Simulation summary

Q: What does rev-vdW-DF2//r²SCAN+rVV10 give for the reaction MoH2(C5H5)* + H2 → MoH3* + CpH on Si(100)-(2×1), with one H on each dimer atom, carrying the product of Si-H* + MoCp2H2 → Si-MoH2(C5H5)* + CpH (1.18 nm² surface unit cell) (remark: not checked against measurements; the precursor's own reaction is doubtful)?
A: The reaction energy (from the separated reactants to the adsorbed products) is 0.20 eV, the reaction energy (from the separated reactants to the separated products) is 2.95 eV and the desorption energy of the gaseous product is 2.75 eV.

Task: estimate the rev-vdW-DF2//r²SCAN+rVV10 result for the reaction [C4H9O3P]H* + MoCl5 → [C4H9O3P]MoCl4* + HCl at a full inhibitor layer of butylphosphonic acid (bound by BuPO3H2 → PC4H10O3* + ½ H2; 5.2 per nm²), less one molecule per cell, on bare cubic TaN(100), distorted (1.54 nm² cell) (remark: not checked against measurements; a structure isn't fully relaxed; from a constrained structure, not a true saddle; the adsorbed precursor is ionized, so this holds only at about one per cell; the ideal slab's distortion is peculiar to this cell; the reference layer relaxed to a lower form; the true top may be higher).
Answer: activation barrier (from the adsorbed state) 2.63 eV

Task: estimate the transition-state theory on optB88-vdW//r²SCAN+rVV10 result for bis(hexafluoroacetylacetonato)copper adsorbed on bare Ru(0001) (1.57 nm² cell, gas at 10 Pa) (remark: not checked against measurements; crowded by its periodic images; the adsorbed molecule has a nearly broken bond).
Answer: log10 of the equilibrium fractional coverage by the intact molecule, ignoring reactions (250 °C) 0.0

Task: estimate the transition-state theory on r²SCAN+rVV10 result for the reaction Ru(PhEt)(Et-chd) → Ru(PhEt)* + Et-chd (Ru(PhEt)(Et-chd) = (1-ethyl-1,4-cyclohexadiene)(ethylbenzene)ruthenium) on a-Si₃N₄ with 4.3 F/nm² and 4.3 NH/nm² (supercell area 1.16 nm², p_gas = 10 Pa) (remark: this method missed its lab check on sticking probabilities; a higher saddle may lie on the way; a lower path may exist; an approximate top, which may be no true saddle; crowded by its periodic images; its edge-sharing tetrahedra may be unusually reactive; one patch of a glass that a learned potential made; the slab has a lower form).
Answer: Arrhenius activation energy of the reaction from the adsorbed state (250 °C) 2.07 eV, log10 of the prefactor of the reaction from the adsorbed state in s⁻¹ (250 °C) 13.8 and log10 of the rate constant of the reaction from the adsorbed state in s⁻¹ (250 °C) -6.1

Q: What does rev-vdW-DF2//r²SCAN+rVV10 give for the reaction Ru(tmm)(CO)3 → Ru(CO)3* + tmm* (Ru(tmm)(CO)3 = tricarbonyl(trimethylenemethane)ruthenium) at a full inhibitor layer of 1,3-diisopropylimidazol-2-ylidene (bound by IiPr → IiPr*; 1.3 per nm²) on clean (111) surface of copper (1.48 nm² surface unit cell) (remark: not checked against measurements; from a constrained structure, not a true saddle; the top may be a constrained point on the way into the layer)?
A: The transition-state energy (relative to the separated reactants) is 1.08 eV and the shift of the transition-state energy by the inhibitor (inhibited less uninhibited surface, each at its best site) is 1.09 eV.

Q: What does transition-state theory on ωB97M-V//r²SCAN+rVV10 give for the reaction WCl4* + H2 → WHCl3* + HCl on amorphous HfO2 with 6.7 OH per nm², carrying the product of WCl5 → WCl4* + Cl* (1.19 nm² cell, gas at 10 Pa) (remark: not checked against measurements; one patch of a glass that a learned potential made)?
A: The Arrhenius activation energy of the reaction from the adsorbed state (250 °C) is 1.38 eV, the log10 of the rate constant of the reaction from the adsorbed state in s⁻¹ (250 °C) is -2.7, the log10 of the reverse rate constant in s⁻¹ (250 °C) is 8.1, the Arrhenius activation energy of desorption of the gaseous product (250 °C) is 0.33 eV, the log10 of the rate constant of desorption of the gaseous product in s⁻¹ (250 °C) is 11.8 and the log10 of the reaction probability per collision (250 °C) is -16.0.

Task: estimate the rev-vdW-DF2//r²SCAN+rVV10 result for the reaction Mo(CO)6 → Mo(CO)5* + CO* at a full inhibitor layer of trimethoxy(propyl)silane (bound by Si(nPr)(OMe)3 → SiC5H13O2* + CH3O*; 1.7 per nm²) on bare TiN(100) slab (1.78 nm² surface unit cell) (remark: not checked against measurements; an unconfirmed saddle).
Answer: transition-state energy (relative to the separated reactants) 0.46 eV, activation barrier (from the adsorbed state) 0.87 eV and shift of the transition-state energy by the inhibitor (inhibited less uninhibited surface, each at its best site) 1.03 eV

Q: What does transition-state theory on ωB97M-V//r²SCAN+rVV10 give for the reaction Ru(tmm)(CO)3 → Ru(tmm)(CO)2* + CO (Ru(tmm)(CO)3 = tricarbonyl(trimethylenemethane)ruthenium) at a full inhibitor layer of phenol (bound by phenol + OH* → C6H5O* + H2O; 4.1 per nm²), less one molecule per cell, on amorphous SiO₂ with 4.1 OH/nm² (supercell area 1.45 nm², p_gas = 10 Pa) (remark: not checked against measurements; a product has no bond to the surface, and might desorb; from a constrained structure, not a true saddle; one patch of a glass that a learned potential made; the constraint may raise the top; the slab has a lower form; with estimated vibrations)?
A: The log10 of the net rate per site in s⁻¹, ignoring competing reactions (150 °C) is -21.9, the log10 of the net rate per site in s⁻¹, ignoring competing reactions (250 °C) is -18.0 and the log10 of the net rate per site in s⁻¹, ignoring competing reactions (350 °C) is -15.4.

Q: What does transition-state theory on r²SCAN+rVV10 give for the reaction Mo(MeCp)(CO)(NO)* + H2 → MoH(MeCp)(CO)(NO)* + H* (with that H on an atom that held the fragment, with further changes of bonds) on amorphous MoO3 with 4.1 OH per nm² (a model of molybdenum's native oxide), carrying the product of Mo(MeCp)(CO)2(NO) → Mo(MeCp)(CO)(NO)* + CO (supercell area 1.46 nm², p_gas = 10 Pa) (remark: not checked against measurements; a spin crossing wasn't calculated; one patch of a glass that a learned potential made; other bonds change too; the precursor's own reaction is doubtful)?
A: The log10 of the reverse rate constant in s⁻¹ (250 °C) is 1.6.

Q: What does transition-state theory on HSE06-D3(BJ)//r²SCAN+rVV10 give for the reaction C4H11O3Si* + H2 → Si(nBu)(OH)3 + H* at a full inhibitor layer of butyltrihydroxysilane (bound by Si(nBu)(OH)3 + OH* → SiC4H11O3* + H2O; 3.6 per nm²) on amorphous Al2O3 with 7.2 OH per nm² (1.11 nm² cell, gas at 10 Pa) (remark: r2SCAN+rVV10 missed its lab check on layers' densities and losses; one patch of a glass that a learned potential made; the slab has a lower form)?
A: The Arrhenius activation energy of the reaction from the adsorbed state (250 °C) is 2.15 eV, the log10 of the rate constant of the reaction from the adsorbed state in s⁻¹ (250 °C) is -11.8, the log10 of the reverse rate constant in s⁻¹ (250 °C) is 7.3, the Arrhenius activation energy of desorption of the gaseous product (250 °C) is 1.20 eV, the log10 of the rate constant of desorption of the gaseous product in s⁻¹ (250 °C) is 8.9 and the log10 of the reaction probability per collision (250 °C) is -24.7.

Task: estimate the transition-state theory on r²SCAN+rVV10 result for HfCl4 adsorbed on a full inhibitor layer of pyridine (bound by pyridine → C5H4N* + ½ H2; 4.2 per nm²) on clean (111) surface of platinum (supercell area 1.67 nm², p_gas = 10 Pa) (remark: not checked against measurements; with estimated vibrations).
Answer: log10 of the equilibrium fractional coverage by the intact molecule, ignoring reactions (250 °C) -7.9

Q: What does r²SCAN+rVV10 give for the reaction MoO2Cl2 → MoO2Cl* + Cl* at a full inhibitor layer of aniline (bound by aniline + OH* → C6H6N* + H2O; 3.3 per nm²) on hydroxylated hexagonal La2O3(0001), with 10.0 OH per nm² (1.20 nm² cell) (remark: not checked against measurements; from a constrained structure, not a true saddle; the constraint may raise the top; the slab has a lower form; the surface has many forms, and lower ones may exist)?
A: The transition-state energy (relative to the separated reactants) is 0.09 eV, the activation barrier (from the adsorbed state) is 0.89 eV and the shift of the transition-state energy by the inhibitor (inhibited less uninhibited surface, each at its best site) is 3.13 eV.

Q: What does transition-state theory on rev-vdW-DF2//r²SCAN+rVV10 give for the reaction [C2H3O2]* + WF6 → F* + [C2H3O2]WF5* at a full inhibitor layer of acetic acid (bound by AcOH → C2H3O2* + ½ H2; 7.4 per nm²), less one molecule per cell, on bare W(110) (1.48 nm² cell, gas at 10 Pa) (remark: not checked against measurements; a higher saddle may lie on the way; an unconfirmed saddle; the adsorbed precursor is ionized, so this holds only at about one per cell; the product can fall back, so it assumes a further step that takes 1 s; with estimated vibrations)?
A: The log10 of the net rate per site in s⁻¹, ignoring competing reactions (250 °C) is -21.4, the log10 of the net rate per site in s⁻¹, ignoring competing reactions (400 °C) is -16.8 and the log10 of the net rate per site in s⁻¹, ignoring competing reactions (550 °C) is -14.9.

Task: estimate the transition-state theory on r²SCAN+rVV10 result for the reaction O-H* + MoOCl4 → O-MoOCl3* + HCl on Si₀.₅Ge₀.₅(100) with Si–Ge dimers each carrying OH on the Si and H on the Ge, the OH alternating sides along the row (supercell area 1.22 nm², p_gas = 10 Pa) (remark: this method missed its lab check on sticking probabilities; one random arrangement of the alloy).
Answer: log10 of the reverse rate constant in s⁻¹ (250 °C) 11.2 and log10 of the reaction probability per collision (250 °C) 0.0

Task: estimate the transition-state theory on HSE06-D3(BJ)//r²SCAN+rVV10 result for the reaction MoO2Br* + H2 → MoHO2* + HBr on hydroxylated monoclinic ZrO2(-111), with 4.5 bridging OH per nm², carrying the product of O-H* + MoO2Br2 → O-MoO2Br* + HBr (1.33 nm² cell, gas at 10 Pa) (remark: not checked against measurements; the reference surface relaxed to a lower form).
Answer: log10 of the reverse rate constant in s⁻¹ (250 °C) 11.3, Arrhenius activation energy of desorption of the gaseous product (250 °C) 0.29 eV, log10 of the rate constant of desorption of the gaseous product in s⁻¹ (250 °C) 12.6 and log10 of the reaction probability per collision (250 °C) -16.4

Task: estimate the r²SCAN+rVV10 result for the reaction O-H* + Ru(EtCp)2 → O-Ru(EtCp)* + EtCpH (Ru(EtCp)2 = bis(ethylcyclopentadienyl)ruthenium) at a full inhibitor layer of aniline (bound by aniline + OH* → C6H6N* + H2O; 4.3 per nm²) on amorphous InGaZnO4 with 6.9 OH per nm² (1.16 nm² cell) (remark: one patch of a glass that a learned potential made; the slab has a lower form).
Answer: reacting H-C distance at the transition state 1.10 Å, reacting Ru-O distance at the transition state 2.85 Å, reacting O-H distance at the transition state 2.03 Å, reacting Ru-C distance at the transition state (shortest of 5) 2.12 Å and reacting Ru-C distance at the transition state (longest of 5) 2.53 Å